Calculated properties

r2SCAN+rVV10 run on MoS2 (N = 6) in the AbA–CaC–BcB–CaC–AbA–BcB stacking order, stacking notation starts at the bottom, capitals mark anions (remark: not checked against measurements) finished: CBM weight on layer 5 from the bottom = 0.00 %, CBM weight on layer 6 from the bottom = 0.00 %
r2SCAN+rVV10 run on AbA-BcB-AbA-BcB-CaC-AbA-stacked 6L WSe2, stacking notation starts at the bottom, capitals mark anions (remark: not checked against measurements) finished: CBM weight on layer 5 from the bottom = 8 %, CBM weight on layer 6 from the bottom = 2 %
rev-vdW-DF2 with spin-orbit coupling run on 6-layer stack of BN in Ab Bc Ca Ab Ca Bc stacking, stacking notation starts at the bottom, capitals mark anions (remark: not checked against measurements) finished: CBM weight on layer 5 from the bottom = 15 %, CBM weight on layer 6 from the bottom = 4 %